Simulation summary

HgZn3Ca3 (Imm2)
functional: WC
density of electronic states g(E) within roughly 0.2 eV on either side of the Fermi level: 0.713 states/eV per atom

InSeCl (Pmmn), with the lattice vectors of ScSeCl
functional: HSE06+D3
calculated direct band gap: 1.562 eV
median energy of optical transitions: 6.604 eV

Co5Ge (P-3m1), 2.5 GPa
functional: r2SCAN
net spin moment: 1.46 μB/atom

Li5NBr2 (Immm)
functional: r2SCAN
formation energy from the elements: -1.20 eV atom⁻¹

LuK3H2F4 (C2/m)
functional: PBEsol
remark: doubtful
hole conductivity effective mass (directional harmonic mean): 1.630 mₑ

PtYb (Pm-3m), +2.4% (111) biaxial strain, out-of-plane dimension fixed
functional: PET-OMat-S (machine-learned potential)
strain energy E_s: 17.78 meV/atom
⟨σ_∥⟩ (tension positive): 5.548 GPa

GaCo2Nb2P (I-42d)
functional: SCAN
remark: doubtful: it includes the strain energy of another functional's geometry
formation energy from the elements: -0.64 eV atom⁻¹

CdZnSe4 (P21/c), +4.5% shear, axes [001] and [010]
functional: PBEsol
hole conductivity effective mass (directional harmonic mean): 0.364 mₑ
strain energy E_s: 3.910 meV/atom
τ: 1.260 GPa

TaRb3SeTe3 (Cmc21), ordered Cm structure with 40% unlike-atom pairs
functional: r2SCAN
V/N: 42.2 Å³/atom

MnNiGe4 (P4/mmm)
functional: PBEsol
formation energy from the elements: -0.11 eV atom⁻¹

PdUSb2 (P4/nmm), +3% (001) biaxial strain
functional: PBEsol
lattice parameter a: 4.433 Å
c-axis length: 9.140 Å
density: 10.87 g/cm³
mean NN distance: 2.943 Å
min. Sb–1NN distance: 2.758 Å
distance from antimony to the furthest atom in its first coordination sphere: 3.248 Å

MgBeCd4S6 (Cm)
functional: PET-MAD-S 1.6 (machine-learned potential)
V/N: 22.6 Å³/atom